trigonal LaScNi2Si2 (space group P-3m1, trigonal) was studied in DFT (r2SCAN), where its minimum Ni–Si interatomic distance equals 2.40 Å, its minimum Sc–Ni interatomic distance equals 2.69 Å and its minimum La–Si interatomic distance equals 3.20 Å.
cubic K2Te (space group Fm-3m, cubic) was studied in r2SCAN+rVV10, where its minimum K–Te interatomic distance equals 3.52 Å.
tetragonal Sr2Rh4GeSb3 (space group P-4m2, tetragonal) was studied in DFT (r2SCAN), where its minimum Rh–Ge interatomic distance equals 2.57 Å, its minimum Rh–Sb interatomic distance equals 2.57 Å and its minimum Sr–Ge interatomic distance equals 3.42 Å.
FePd4Cu5 (space group P4/mmm) was studied in DFT (r2SCAN), where its minimum Fe–Cu interatomic distance equals 2.50 Å and its minimum Pd–Cu interatomic distance equals 2.56 Å.
Within DFT (r2SCAN), orthorhombic Fe3Co (space group Cmmm, orthorhombic) is found to have a minimum Fe–Co interatomic distance of 2.45 Å and a Fe–Fe nearest-neighbor distance of 2.47 Å.
TlY(AsO4)2 (space group I-4m2) was studied in DFT (r2SCAN), where its minimum As–O interatomic distance equals 1.69 Å, its minimum Y–O interatomic distance equals 2.30 Å and its minimum Tl–O interatomic distance equals 2.32 Å.
Within DFT (r2SCAN), tetragonal YCo2As2 (space group P4/nmm, tetragonal) is found to have a minimum Co–As interatomic distance of 2.30 Å and a minimum Y–As interatomic distance of 3.07 Å.
Within DFT (r2SCAN), orthorhombic BaNiNp2S4 (space group Cmcm, orthorhombic) is found to have a minimum Ni–S interatomic distance of 2.27 Å, a minimum Np–S interatomic distance of 2.70 Å and a minimum Ba–S interatomic distance of 3.10 Å.
Within DFT (r2SCAN), tetragonal Sr2MgIr3As4 (space group P-4m2, tetragonal) is found to have a minimum Ir–As interatomic distance of 2.46 Å, a minimum Mg–As interatomic distance of 2.64 Å and a minimum Sr–As interatomic distance of 3.28 Å.
Within DFT (r2SCAN), tetragonal V2CrIrN (space group P4/mmm, tetragonal) is found to have a minimum Cr–N interatomic distance of 1.93 Å, a minimum V–N interatomic distance of 1.95 Å and a minimum V–Ir interatomic distance of 2.75 Å.
Mg3CoRh2Sn3 (space group P-62m) was studied in DFT (r2SCAN), where its minimum Co–Sn interatomic distance equals 2.63 Å, its minimum Rh–Sn interatomic distance equals 2.72 Å and its minimum Mg–Rh interatomic distance equals 2.83 Å.
tetragonal Tl2SbOF5 (space group I4mm, tetragonal) was studied in r2SCAN+rVV10, where its minimum Sb–O interatomic distance equals 1.85 Å, its minimum Sb–F interatomic distance equals 1.94 Å and its minimum Tl–O interatomic distance equals 2.93 Å.
monoclinic LiCuF5 (space group C2/c, monoclinic) was studied in DFT (r2SCAN), where its minimum Cu–F interatomic distance equals 1.76 Å and its minimum Li–F interatomic distance equals 1.89 Å.
RbBiIn2Br6 (space group R3) was studied in r2SCAN+rVV10, where its minimum Bi–Br interatomic distance equals 2.87 Å, its minimum In–Br interatomic distance equals 3.15 Å and its minimum Rb–Br interatomic distance equals 3.27 Å.
K2Ca(SO4)2 (space group R-3m) was studied in DFT (r2SCAN), where its minimum S–O interatomic distance equals 1.47 Å, its minimum Ca–O interatomic distance equals 2.48 Å and its minimum K–O interatomic distance equals 2.59 Å.
Within DFT (r2SCAN), tetragonal Sc2Ni9Cu (space group P4/mmm, tetragonal) is found to have a minimum Ni–Cu interatomic distance of 2.46 Å, a Ni–Ni nearest-neighbor distance of 2.46 Å and a minimum Sc–Ni interatomic distance of 2.57 Å.
BaNp2F8 (space group C2/m) was studied in DFT (r2SCAN), where its minimum Np–F interatomic distance equals 2.37 Å and its minimum Ba–F interatomic distance equals 2.69 Å.
Within DFT (r2SCAN), tetragonal Ba4Pd2Pt (space group I-42d, tetragonal) is found to have a minimum Ba–Pt interatomic distance of 3.15 Å and a minimum Ba–Pd interatomic distance of 3.16 Å.
orthorhombic LiAgMgF4 (space group Imma, orthorhombic) was studied in DFT (r2SCAN), where its minimum Li–F interatomic distance equals 1.98 Å, its minimum Mg–F interatomic distance equals 1.98 Å and its minimum Ag–F interatomic distance equals 2.25 Å.
rhombohedral Mg2Pt3Sb (space group R-3m, rhombohedral) was studied in DFT (r2SCAN), where its minimum Pt–Sb interatomic distance equals 2.61 Å and its minimum Mg–Pt interatomic distance equals 3.03 Å.
Nd(HCO2)3 (space group R3m) was studied in DFT (r2SCAN), where its minimum H–C interatomic distance equals 1.10 Å, its minimum C–O interatomic distance equals 1.25 Å and its minimum Nd–O interatomic distance equals 2.46 Å.
Within DFT (r2SCAN), orthorhombic TiRuAs (space group Pnma, orthorhombic) is found to have a minimum Ru–As interatomic distance of 2.42 Å and a minimum Ti–As interatomic distance of 2.69 Å.
Within r2SCAN+rVV10, monoclinic YbBrCl2 (space group C2/m, monoclinic) is found to have a minimum Yb–Cl interatomic distance of 2.60 Å and a minimum Yb–Br interatomic distance of 2.76 Å.
monoclinic Y2CoSi (space group P2_1/m, monoclinic) was studied in DFT (r2SCAN), where its minimum Co–Si interatomic distance equals 2.51 Å and its minimum Y–Co interatomic distance equals 2.88 Å.
monoclinic UTi3S8 (space group C2/m, monoclinic) was studied in r2SCAN+rVV10, where its minimum Ti–S interatomic distance equals 2.43 Å and its minimum U–S interatomic distance equals 2.60 Å.
orthorhombic Ba2MgRh2 (space group Immm, orthorhombic) was studied in DFT (r2SCAN), where its minimum Mg–Rh interatomic distance equals 2.66 Å and its minimum Ba–Rh interatomic distance equals 3.22 Å.
Rb2CaNpO6 (space group Fm-3m) was studied in DFT (r2SCAN), where its minimum Np–O interatomic distance equals 1.99 Å, its minimum Ca–O interatomic distance equals 2.34 Å and its minimum Rb–O interatomic distance equals 3.07 Å.
Within DFT (r2SCAN), BaLa4Ti4O15 (space group P-3c1) is found to have a minimum Ti–O interatomic distance of 1.86 Å, a minimum La–O interatomic distance of 2.45 Å and a minimum Ba–O interatomic distance of 2.66 Å.
monoclinic Bi4MnSe7 (space group C2/m, monoclinic) was studied in r2SCAN+rVV10, where its minimum Mn–Se interatomic distance equals 2.58 Å and its minimum Bi–Se interatomic distance equals 2.75 Å.
Within r2SCAN+rVV10, monoclinic Cm(NO3)(SO4)·3H2O (space group P2_1/m, monoclinic) is found to have a minimum H–O interatomic distance of 0.97 Å, a minimum N–O interatomic distance of 1.23 Å, a minimum S–O interatomic distance of 1.47 Å and a Cm–O nearest-neighbor distance of 2.40 Å.
Within r2SCAN+rVV10, monoclinic AgCdCl3 (space group C2/m, monoclinic) is found to have a minimum Ag–Cl interatomic distance of 2.49 Å and a minimum Cd–Cl interatomic distance of 2.55 Å.
trigonal Cs3SrCd2Cl9 (space group P-3m1, trigonal) was studied in r2SCAN+rVV10, where its minimum Cd–Cl interatomic distance equals 2.60 Å, its minimum Sr–Cl interatomic distance equals 2.80 Å and its minimum Cs–Cl interatomic distance equals 3.73 Å.